a-HfO₂ with 6.7 F/nm², reaction F* + Hf(MeCp)2Me(OMe) → OMe* + Hf(MeCp)2MeF (Hf(MeCp)2Me(OMe) = methoxo(methyl)bis(methylcyclopentadienyl)hafnium), surface cell area 1.19 nm², p = 10 Pa by transition-state theory on rev-vdW-DF2//r²SCAN+rVV10 (remark: this method missed its lab check on sticking probabilities; one patch of a glass that a learned potential made; the saddle may be that of another motion; the slab has a lower form) → log10 of the net rate per site in s⁻¹, ignoring competing reactions (150 °C) 2.9, log10 of the net rate per site in s⁻¹, ignoring competing reactions (250 °C) 2.3, log10 of the net rate per site in s⁻¹, ignoring competing reactions (350 °C) 1.2, log10 of the net rate per site in s⁻¹, ignoring competing reactions (450 °C) 0.5
Ge(100)-(2×1), with one H on each dimer atom, reaction Ge-H* + Ru(EtCp)2 → Ge-Ru(EtCp)* + EtCpH (Ru(EtCp)2 = bis(ethylcyclopentadienyl)ruthenium), 1.28 nm² cell, gas at 10 Pa by transition-state theory on optB88-vdW//r²SCAN+rVV10 (remark: r2SCAN+rVV10 missed its lab check on sticking probabilities; a lower path may exist; with estimated vibrations) → log10 of the net rate per site in s⁻¹, ignoring competing reactions (150 °C) -14.7, log10 of the net rate per site in s⁻¹, ignoring competing reactions (250 °C) -11.0, log10 of the net rate per site in s⁻¹, ignoring competing reactions (350 °C) -8.5, log10 of the net rate per site in s⁻¹, ignoring competing reactions (450 °C) -6.7
a-SiO₂ with a surface OH coverage of 4.1 per nm², reaction O-H* + Co(iPr-amd)2 → O-Co(iPr-amd)* + HiPr-amd (Co(iPr-amd)2 = bis(N,N'-diisopropylacetamidinato)cobalt), surface cell area 1.45 nm², p = 10 Pa by transition-state theory on ωB97M-V//r²SCAN+rVV10 (remark: r2SCAN+rVV10 missed its lab check on sticking probabilities; from a constrained structure, not a true saddle; its electronic state is in doubt; one patch of a glass that a learned potential made; the slab has a lower form; with estimated vibrations) → log10 of the net rate per site in s⁻¹, ignoring competing reactions (150 °C) -0.6, log10 of the net rate per site in s⁻¹, ignoring competing reactions (250 °C) 0.3, log10 of the net rate per site in s⁻¹, ignoring competing reactions (350 °C) -0.6, log10 of the net rate per site in s⁻¹, ignoring competing reactions (450 °C) -1.6
a-Al₂O₃ with 7.2 F/nm², reaction Hf(NEtMe)4 → Hf(NEtMe)3* + NEtMe* (Hf(NEtMe)4 = tetrakis(ethylmethylamido)hafnium), surface cell area 2.22 nm², p = 10 Pa by transition-state theory on rev-vdW-DF2//r²SCAN+rVV10 (remark: this method missed its lab check on sticking probabilities; includes a rearrangement of the surface; one patch of a glass that a learned potential made; the slab has a lower form) → log10 of the net rate per site in s⁻¹, ignoring competing reactions (150 °C) 2.8, log10 of the net rate per site in s⁻¹, ignoring competing reactions (250 °C) 4.0, log10 of the net rate per site in s⁻¹, ignoring competing reactions (350 °C) 4.0, log10 of the net rate per site in s⁻¹, ignoring competing reactions (450 °C) 3.4
TiN(111), with a full layer of O in the places of the next N, and H on one O in three, reaction CoCp(CO)2 → Co(C5H5)(CO)* + CO (CoCp(CO)2 = dicarbonyl(cyclopentadienyl)cobalt), 0.93 nm² cell, gas at 10 Pa by transition-state theory on r²SCAN+rVV10 (remark: this method missed its lab check on sticking probabilities; a lower path may exist; a structure isn't fully relaxed; with estimated vibrations) → log10 of the net rate per site in s⁻¹, ignoring competing reactions (150 °C) -12.8, log10 of the net rate per site in s⁻¹, ignoring competing reactions (250 °C) -10.5, log10 of the net rate per site in s⁻¹, ignoring competing reactions (350 °C) -8.9, log10 of the net rate per site in s⁻¹, ignoring competing reactions (450 °C) -7.7
bare Co(0001), reaction Mo(NtBu)2(NMe2)2 → Mo(NtBu)(NMe2)2* + NtBu* (Mo(NtBu)2(NMe2)2 = bis(tert-butylimido)bis(dimethylamido)molybdenum), 1.47 nm² cell, gas at 10 Pa by transition-state theory on rev-vdW-DF2//r²SCAN+rVV10 (remark: this method missed its lab check on sticking probabilities; a higher saddle may lie on the way) → log10 of the net rate per site in s⁻¹, ignoring competing reactions (150 °C) 4.2, log10 of the net rate per site in s⁻¹, ignoring competing reactions (250 °C) 4.1, log10 of the net rate per site in s⁻¹, ignoring competing reactions (350 °C) 4.1, log10 of the net rate per site in s⁻¹, ignoring competing reactions (450 °C) 3.9
monoclinic ZrO₂(1̄11), hydroxylated (4.5 bridging OH per nm²), reaction O-H* + Zr(NMe2)4 → O-Zr(NMe2)3* + HNMe2 (Zr(NMe2)4 = tetrakis(dimethylamido)zirconium) at a full inhibitor layer of acetylacetone (enol) (bound by Hacac + OH* → C5H7O2* + H2O; 3.0 per nm²), surface cell area 1.33 nm², p = 10 Pa by transition-state theory on ωB97M-V//r²SCAN+rVV10 (remark: not checked against measurements; the inhibitors move aside, over an unknown barrier; with estimated vibrations) → log10 of the net rate per site in s⁻¹, ignoring competing reactions (150 °C) -31.5, log10 of the net rate per site in s⁻¹, ignoring competing reactions (250 °C) -27.1, log10 of the net rate per site in s⁻¹, ignoring competing reactions (350 °C) -24.0
wurtzite ZnO(0001) surface hydroxylated with 5.6 OH/nm² at bridging sites, reaction O-H* + MoF6 → O-MoF5* + HF (with that O pulled off the surface in the product's settled form), surface cell area 1.08 nm², p = 10 Pa by transition-state theory on r²SCAN+rVV10 (remark: this method missed its lab check on sticking probabilities; includes a rearrangement of the surface; the polar slab has an unscreened field; the saddle may be that of another motion) → log10 of the net rate per site in s⁻¹, ignoring competing reactions (150 °C) 2.6, log10 of the net rate per site in s⁻¹, ignoring competing reactions (250 °C) 4.2, log10 of the net rate per site in s⁻¹, ignoring competing reactions (350 °C) 4.2, log10 of the net rate per site in s⁻¹, ignoring competing reactions (450 °C) 4.1
bare Ru(0001), reaction Ru(C6H6)(chd) → Ru(chd)* + C6H6* (Ru(C6H6)(chd) = (benzene)(1,3-cyclohexadiene)ruthenium) at a full inhibitor layer of bis(dimethylamino)dimethylsilane (bound by SiMe2(NMe2)2 → SiC6H17N2* + ½ H2; 1.9 per nm²), 1.57 nm² cell, gas at 10 Pa by transition-state theory on optB88-vdW//r²SCAN+rVV10 (remark: not checked against measurements; from a constrained structure, not a true saddle; the inhibitors move aside, over an unknown barrier; the top may be a constrained point on the way into the layer; with estimated vibrations) → log10 of the net rate per site in s⁻¹, ignoring competing reactions (150 °C) -7.5, log10 of the net rate per site in s⁻¹, ignoring competing reactions (250 °C) -6.6
clean tungsten (110) surface, reaction Hf(NMe2)4 → C8H23HfN4* + H* (by C-H scission; Hf(NMe2)4 = tetrakis(dimethylamido)hafnium) at a full inhibitor layer of 1-hexene (bound by BuCHCH2 → C6H11* + ½ H2; 3.4 per nm²), less one molecule per cell,, surface cell area 1.48 nm², p = 10 Pa by transition-state theory on rev-vdW-DF2//r²SCAN+rVV10 (remark: not checked against measurements; assumes that the H is carried off; with estimated vibrations) → log10 of the net rate per site in s⁻¹, ignoring competing reactions (150 °C) -7.5, log10 of the net rate per site in s⁻¹, ignoring competing reactions (250 °C) -7.4, log10 of the net rate per site in s⁻¹, ignoring competing reactions (350 °C) -7.3
amorphous MoO₃ with an OH density of 4.1 nm⁻², as a model of native Mo oxide, reaction [C4H9S]* + Ru(tmm)(CO)3 → [C4H9S]Ru(tmm)(CO)2* + CO (Ru(tmm)(CO)3 = tricarbonyl(trimethylenemethane)ruthenium) at a full inhibitor layer of butanethiol (bound by BuSH + OH* → C4H9S* + H2O; 4.1 per nm²), less one molecule per cell,, surface cell area 1.46 nm², p = 10 Pa by transition-state theory on rev-vdW-DF2//r²SCAN+rVV10 (remark: not checked against measurements; from a constrained structure, not a true saddle; one patch of a glass that a learned potential made; with estimated vibrations) → log10 of the net rate per site in s⁻¹, ignoring competing reactions (150 °C) -16.1, log10 of the net rate per site in s⁻¹, ignoring competing reactions (250 °C) -13.1, log10 of the net rate per site in s⁻¹, ignoring competing reactions (350 °C) -11.1
NiSi(010) (bare, space group Pnma, shortest axis b), reaction [C4H9S]* + MoO2Cl2 → Cl* + [C4H9S]MoO2Cl at a full inhibitor layer of butanethiol (bound by BuSH → C4H9S* + H*; 4.4 per nm²), less one molecule per cell,, surface cell area 1.13 nm², p = 10 Pa by transition-state theory on optB88-vdW//r²SCAN+rVV10 (remark: not checked against measurements; other bonds change too; the reference layer relaxed to a lower form; the slab has a lower form; with estimated vibrations) → log10 of the net rate per site in s⁻¹, ignoring competing reactions (250 °C) 2.1, log10 of the net rate per site in s⁻¹, ignoring competing reactions (400 °C) 2.4, log10 of the net rate per site in s⁻¹, ignoring competing reactions (550 °C) 2.0
distorted cubic TaN(100), bare, reaction Ru(EtCp)(NC4H4) → Ru(EtCp)* + NC4H4* (Ru(EtCp)(NC4H4) = (ethylcyclopentadienyl)(pyrrolyl)ruthenium), surface cell area 1.54 nm², p = 10 Pa by transition-state theory on r²SCAN+rVV10 (remark: this method missed its lab check on sticking probabilities; a higher saddle may lie on the way; a structure isn't fully relaxed; the adsorbed molecule has a nearly broken bond; the ideal slab's distortion is peculiar to this cell; the product can fall back, so it assumes a further step that takes 1 s) → log10 of the net rate per site in s⁻¹, ignoring competing reactions (150 °C) 3.9, log10 of the net rate per site in s⁻¹, ignoring competing reactions (250 °C) 3.3, log10 of the net rate per site in s⁻¹, ignoring competing reactions (350 °C) 2.8, log10 of the net rate per site in s⁻¹, ignoring competing reactions (450 °C) 2.4
OH-terminated a-WO₃ (4.1 OH/nm²) as a model for tungsten native oxide, reaction Ru(tmm)(CO)3 → Ru(tmm)(CO)2* + CO (Ru(tmm)(CO)3 = tricarbonyl(trimethylenemethane)ruthenium) at a full inhibitor layer of 3-hexyne (bound by hexyne + H* → C6H11*; 2.7 per nm²), surface cell area 1.46 nm², p = 10 Pa by transition-state theory on optB88-vdW//r²SCAN+rVV10 (remark: not checked against measurements; from a constrained structure, not a true saddle; one patch of a glass that a learned potential made; with estimated vibrations) → log10 of the net rate per site in s⁻¹, ignoring competing reactions (150 °C) -17.1, log10 of the net rate per site in s⁻¹, ignoring competing reactions (250 °C) -14.0, log10 of the net rate per site in s⁻¹, ignoring competing reactions (350 °C) -11.8
clean copper (111) surface, reaction HfCp2Me2 → HfC11H13* + CH3* (HfCp2Me2 = bis(cyclopentadienyl)dimethylhafnium) at a full inhibitor layer of aniline (bound by aniline → C6H6N* + ½ H2; 5.4 per nm²), less one molecule per cell,, surface cell area 1.48 nm², p = 10 Pa by transition-state theory on r²SCAN+rVV10 (remark: not checked against measurements; a surface atom is drawn up, over an unknown barrier; from a constrained structure, not a true saddle; the final products' energy is unknown; with estimated vibrations) → log10 of the net rate per site in s⁻¹, ignoring competing reactions (150 °C) -52.7, log10 of the net rate per site in s⁻¹, ignoring competing reactions (250 °C) -43.0, log10 of the net rate per site in s⁻¹, ignoring competing reactions (350 °C) -36.4
clean molybdenum (110) surface, reaction [C4H9S]* + AlCl3 → Cl* + [C4H9S]AlCl2* at a full inhibitor layer of butanethiol (bound by BuSH → C4H9S* + ½ H2; 5.9 per nm²), less one molecule per cell,, surface cell area 1.54 nm², p = 10 Pa by transition-state theory on rev-vdW-DF2//r²SCAN+rVV10 (remark: not checked against measurements; from a constrained structure, not a true saddle; other bonds change too; the rate leaves out the wait in a deeper state, so may be far too fast; the separated products may be too high; the top may be a constrained point on the way into the layer; with estimated vibrations) → log10 of the net rate per site in s⁻¹, ignoring competing reactions (150 °C) -2.6, log10 of the net rate per site in s⁻¹, ignoring competing reactions (250 °C) -2.1, log10 of the net rate per site in s⁻¹, ignoring competing reactions (350 °C) -1.7
bare Pt(111), reaction MoO2Cl2 → MoO2Cl* + Cl* at a full inhibitor layer of butylphosphonic acid (bound by BuPO3H2 → PC4H10O3* + ½ H2; 4.8 per nm²), less one molecule per cell,, 1.67 nm² cell, gas at 10 Pa by transition-state theory on rev-vdW-DF2//r²SCAN+rVV10 (remark: not checked against measurements; an unconfirmed saddle; the product can fall back, so it assumes a further step that takes 1 s; the reference layer relaxed to a lower form; with estimated vibrations) → log10 of the net rate per site in s⁻¹, ignoring competing reactions (250 °C) -4.2, log10 of the net rate per site in s⁻¹, ignoring competing reactions (400 °C) -5.9, log10 of the net rate per site in s⁻¹, ignoring competing reactions (550 °C) -7.2
wurtzite CoO(0001) with 5.7 bridging OH per nm² (a model of cobalt's native oxide), reaction O-H* + Ru(tmm)(CO)3 → O-Ru(CO)3(tmm·H)* (Ru(tmm)(CO)3 = tricarbonyl(trimethylenemethane)ruthenium) at a full inhibitor layer of aniline (bound by aniline + OH* → C6H6N* + H2O; 3.6 per nm²), 1.40 nm² cell, gas at 10 Pa by transition-state theory on HSE06-D3(BJ)//r²SCAN+rVV10 (remark: not checked against measurements; an upper limit; from a constrained structure, not a true saddle; the final products' energy is unknown; the true top may be higher; with estimated vibrations) → log10 of the net rate per site in s⁻¹, ignoring competing reactions (150 °C) -31.3, log10 of the net rate per site in s⁻¹, ignoring competing reactions (250 °C) -25.4, log10 of the net rate per site in s⁻¹, ignoring competing reactions (350 °C) -21.5
β-Si3N4(0001) with 6.0 OH and 6.0 NH per nm², carrying the product of O-H* + RuCp2 → O-Ru(C5H5)* + CpH, reaction Ru(C5H5)* + H2 → RuH(C5H5)* + H* (with that H on an atom that held the fragment), surface cell area 1.50 nm², p = 10 Pa by transition-state theory on HSE06-D3(BJ)//r²SCAN+rVV10 (remark: not checked against measurements; a higher saddle may lie on the way; an unconfirmed saddle; from a constrained structure, not a true saddle; the product can fall back, so it assumes a further step that takes 1 s; the slab has a lower form) → log10 of the net rate per site in s⁻¹, ignoring competing reactions (150 °C) -9.3, log10 of the net rate per site in s⁻¹, ignoring competing reactions (250 °C) -9.7, log10 of the net rate per site in s⁻¹, ignoring competing reactions (350 °C) -9.9, log10 of the net rate per site in s⁻¹, ignoring competing reactions (450 °C) -10.1
amorphous TiO2 with 4.1 OH per nm², reaction Ru(acac)2(CO)2 → Ru(acac)2(CO)* + CO (Ru(acac)2(CO)2 = bis(acetylacetonato)dicarbonylruthenium), 1.46 nm² cell, gas at 10 Pa by transition-state theory on rev-vdW-DF2//r²SCAN+rVV10 (remark: this method missed its lab check on sticking probabilities; a lower, reacted state exists; one patch of a glass that a learned potential made; with estimated vibrations) → log10 of the net rate per site in s⁻¹, ignoring competing reactions (150 °C) -11.9, log10 of the net rate per site in s⁻¹, ignoring competing reactions (250 °C) -10.2, log10 of the net rate per site in s⁻¹, ignoring competing reactions (350 °C) -9.1, log10 of the net rate per site in s⁻¹, ignoring competing reactions (450 °C) -8.2
a-InGaZnO₄ with a surface OH coverage of 6.9 per nm², reaction O-H* + Ru(tmm)(CO)3 → O-Ru(CO)3(tmm·H)* (Ru(tmm)(CO)3 = tricarbonyl(trimethylenemethane)ruthenium) at a full inhibitor layer of aniline (bound by aniline + OH* → C6H6N* + H2O; 4.3 per nm²), surface cell area 1.16 nm², p = 10 Pa by transition-state theory on HSE06-D3(BJ)//r²SCAN+rVV10 (remark: not checked against measurements; from a constrained structure, not a true saddle; one patch of a glass that a learned potential made; the final products' energy is unknown; the slab has a lower form; with estimated vibrations) → log10 of the net rate per site in s⁻¹, ignoring competing reactions (150 °C) -40.1, log10 of the net rate per site in s⁻¹, ignoring competing reactions (250 °C) -32.6, log10 of the net rate per site in s⁻¹, ignoring competing reactions (350 °C) -27.5
Cl-passivated Si(100)-2×1 with each dimer atom bonded to one Cl, reaction Ru(tmm)(CO)3 → Ru(tmm)(CO)2* + CO (Ru(tmm)(CO)3 = tricarbonyl(trimethylenemethane)ruthenium), surface cell area 1.18 nm², p = 10 Pa by transition-state theory on HSE06-D3(BJ)//r²SCAN+rVV10 (remark: r2SCAN+rVV10 missed its lab check on sticking probabilities) → log10 of the net rate per site in s⁻¹, ignoring competing reactions (150 °C) -18.3, log10 of the net rate per site in s⁻¹, ignoring competing reactions (250 °C) -14.6, log10 of the net rate per site in s⁻¹, ignoring competing reactions (350 °C) -12.1, log10 of the net rate per site in s⁻¹, ignoring competing reactions (450 °C) -10.2